First-principles data

At the LDA level, rock-salt ScP (Fm-3m) shows an average DOS within approximately ±0.2 eV of the Fermi level of 0.135 states/eV per atom. According to r2SCAN, gamma-molybdenum monocarbide ((0001) plane strained biaxially by -1%) has an average DOS within approximately ±0.2 eV of the Fermi level of 0.190 states/eV per atom, a mean Fermi velocity ⟨v$_{F}$⟩ of 5.927 10⁵ m/s, a strain energy of 5.157 meV atom⁻¹ and an average in-plane stress (tensile positive) of -8.302 GPa. According to PBEsol, rhombohedral BaSrCuGa (R3m) has an average DOS within approximately ±0.2 eV of the Fermi level of 0.871 states/eV per atom, a mean Fermi velocity ⟨v$_{F}$⟩ of 2.520 10⁵ m/s, an isotropic shear modulus μ (Hill approximation) of 7.14 GPa, an E$_{Hill}$ of 18.80 GPa, an elastic stiffness constant C$_{11}$ of 41.15 GPa and an elastic stiffness constant C$_{12}$ of 14.80 GPa. At the GAM level, tetragonal HfPt$_{2}$Au (P4/mmm) (constrained to the HfPt$_{2}$Ni lattice) shows an average DOS within approximately ±0.2 eV of the Fermi level of 0.999 states/eV per atom and a mean Fermi velocity ⟨v$_{F}$⟩ of 2.137 10⁵ m/s. At the LDA (VWN) level, tetragonal Sc$_{3}$VRu$_{4}$ (P4/mmm) shows an average DOS within approximately ±0.2 eV of the Fermi level of 0.524 states/eV per atom. According to HSE06, tetragonal Ba$_{2}$ZnAgN (P4/mmm) has an average DOS within approximately ±0.2 eV of the Fermi level of 0.574 states/eV per atom. According to optB86b-vdW, triclinic CuAl$_{5}$ (P$\bar{1}$) has an average DOS within approximately ±0.2 eV of the Fermi level of 0.347 states/eV per atom. At the r2SCAN level, orthorhombic MnIrRhSn (Pmmm) (remark: not the ground state) shows an average DOS within approximately ±0.2 eV of the Fermi level of 0.335 states/eV per atom, a mean Fermi velocity ⟨v$_{F}$⟩ of 4.109 10⁵ m/s, a spin polarisation near the Fermi level of 20.81 % and a highest spin magnetic moment among all atomic sites of 4.143 μ_B.